First-principles data

crystal  space group  functional  remark  energy of formation [eV per atom]  measured
Au₃SnNb₈C₄  Imm2, #44  DFT-PBEsol  -  -0.52  -
lead dioxide  Pnma, #62  BEEF-vdW  doubtful: it includes the strain energy of another functional's geometry  -0.79  PbO2 (tetragonal, P42/mnm): formation enthalpy -277.4 kJ/mol (298 K)
MgCd3SSe3  Cm  r2SCAN+D3(BJ)  doubtful: it includes the strain energy of another functional's geometry  -0.93  -
PtNiCo₈Ir₂  C2, #5  DFT-r2SCAN  doubtful: it includes the strain energy of another functional's geometry  0.01  -
ZnAg₂SiO₄  Pc, #7  DFT-PBEsol  -  -1.45  -
Fe7InCN  F-43m  DFT-r2SCAN  -  0.07  -
Ga₃CuBa  I4mm, #107  PET-OMat-S (machine-learned potential)  -  -0.35  -
Ca3PbGe2O8  C2  SevenNet-0 (machine-learned potential)  -  -2.30  -
Sn₂BaRb₂Se₄  C2/m, #12  DFT-PBEsol  -  -1.05  -
V₃NbB₄  Cm, #8  DFT-r2SCAN  -  -0.85  -
Cd₂Rb₂OSe₂  C2/m, #12  r2SCAN+D4  doubtful: it includes the strain energy of another functional's geometry  -1.18  -
Sr2La4Sn3O2  I4/mmm  DFT-PBEsol  -  -1.53  -
ordered Pt₃Si₀.₂₅Ge₀.₇₅  Cm, #8  PET-OMat-S (machine-learned potential)  -  -0.36  -
GaIn₂Te₃  C2/m, #12  DFT (LDA)  doubtful: it includes the strain energy of another functional's geometry  -0.27  -
Nb₂S₅  C2/c, #15  PET-OMAD-S (machine-learned potential)  -  -0.74  -
Al₃Au₂Ba  C2/m, #12  DFT-r2SCAN  -  -0.56  -
Al₂GaP₃  P31m, #157  PBEsol+D3  doubtful: it includes the strain energy of another functional's geometry  -0.51  -
scandium monoxide  R3̄m, #166  MACE-MPA-0 (machine-learned potential)  -  -2.91  -
CdZn4Se2Te3  Cm  DFT-HSE06  -  -0.69  -
WS₂O  P6/mmm, #191  LAK  doubtful: it includes the strain energy of another functional's geometry  -0.86  -
Rh₂TaHf₃  P4/mmm, #123  DFT-PBEsol  -  -0.56  -
AgAlSTe  Cc  DFT-r2SCAN  -  -0.65  -
NbSrO₃  Pnma, #62  r2SCAN+rVV10  -  -3.16  -
Li3AlGa2O6  Cm  DFT-r2SCAN  -  -2.23  -
Al₄Au₄YSr₃  Pm, #6  MACE-MPA-0 (machine-learned potential)  -  -0.63  -
Al₃Ga₃ScN₇  Cm, #8  DFT-PBEsol  -  -1.10  -
H₈N₂ClF  F4̄3m, #216  RPA@r2SCAN  -  -0.67  -
Ge₂Sb₄STe₇  Pm, #6  rVV10  -  -0.12  -
Sb₂SSeTe  C2/m, #12  TM  doubtful: it includes the strain energy of another functional's geometry  -0.24  -
ordered PbS₀.₈Te₀.₂  Immm, #71  PET-OMAD-S (machine-learned potential)  -  -0.49  -
PdMnTe₄  C2/m, #12  MACE-MPA-0 (machine-learned potential)  -  -0.31  -
Au₄HfSc  C2/m, #12  PET-OMat-S (machine-learned potential)  -  -0.74  -